Compound  Symmetry  System  Theory  Remark  Result
rhombohedral lanthanum aluminate  R-3c, #167  aluminum-site hafnium adjacent to aluminum-site silicon, net charge +2 e  DFT-r2SCAN  -  Bader charge of one O atom 3.9 Å from the defect center -1.45 e; Bader charge of one La atom 4.6 Å from the defect center 2.16 e; avg. Bader charge (2 La sites, 4.7 Å from defect center) 2.16 e
hydroxylated α-cristobalite SiO2(101) (single silanols, 4.9 OH/nm²)  -  surface O atom (bonded to H and Si, and to Mn of the adsorbate; 0.1 Å above the adsorbate-free surface's top heavy atom) beside the adsorbed product of the step O-H* + MnCp2 → O-Mn(C5H5)* + CpH, at a coverage of 0.61/nm²  r²SCAN on r²SCAN+rVV10 geometries  the product may have lower forms  initial-state Bader charge of O (no core hole) -1.45 e; net Bader charge of the core-ionized oxygen atom, core-hole charge included -1.07 e
A-lanthanum oxide  -  lanthanum-site silicon adjacent to lanthanum-site zirconium, charge +2, atom: O with 1 Si at 1.68 Å, 1 Zr at 2.20 Å and 2 La at 2.54 Å, 1.7 Å from the defect  DFT-r2SCAN  -  ground-state partial charge on oxygen from Bader analysis -1.54 e; defect-induced change in the Bader charge on oxygen -0.18 e
m-hafnium oxide  -  oxygen-site carbon adjacent to hafnium-site lanthanum, -1 charge state, on the oxygen site with 4 hafnium neighbors between 2.14 and 2.25 Å  DFT-r2SCAN  -  avg. Bader charge (2 O sites, 2.4 Å from defect center) -1.34 e; avg. Bader charge (2 Hf sites, 2.6 Å from defect center) 2.49 e; Bader charge of one O atom 2.7 Å from the defect center -1.17 e; Bader charge of one Hf atom 2.9 Å from the defect center 2.58 e; Bader charge of one O atom 2.9 Å from the defect center -1.29 e; Bader charge of one O atom 3.0 Å from the defect center -1.35 e
Y2O3(111) (bixbyite, hydroxylated, bridging OH: 3.1 nm⁻²)  -  surface O atom (bonded to H and Y, and to Al of the adsorbate; 1.0 Å above the adsorbate-free surface's top heavy atom) beside the adsorbed product of the step O-H* + AlMe3 → O-AlMe2* + CH4, at a coverage of 0.52/nm²  r²SCAN on r²SCAN+rVV10 geometries  the product may have lower forms  initial-state Bader charge of O (no core hole) -1.47 e; net Bader charge of the core-ionized oxygen atom, core-hole charge included -0.86 e
HZO  Pc, #7  hafnium-site silicon adjacent to hafnium-site strontium, polar orthorhombic phase, alternating Hf/Zr (001) layers, charge state -2  DFT-r2SCAN  -  Bader charge of one O atom 1.3 Å from the defect center -1.52 e; Bader charge of one O atom 1.8 Å from the defect center -1.52 e; Bader charge of one O atom 2.2 Å from the defect center -1.51 e; Bader charge of one O atom 2.6 Å from the defect center -1.33 e; avg. Bader charge (2 O sites, 2.8 Å from defect center) -1.32 e; Bader charge of one O atom 3.2 Å from the defect center -1.32 e
AlN(0001), with three F for every four top Al atoms  -  O atom (bonded to H and C, and to Al of the surface; donating an H bond to F) of intact adsorbed acetylacetone (enol), coverage 1.00 per nm²  r²SCAN on r²SCAN+rVV10 geometries  the slab has an unscreened polarization field; a bond of the surface opens  initial-state Bader charge of O (no core hole) -1.35 e; net Bader charge of the core-ionized oxygen atom, core-hole charge included -0.83 e; Bader electron gain ΔN of the adsorbate in response to core ionization (overestimates the transferred charge) 0.15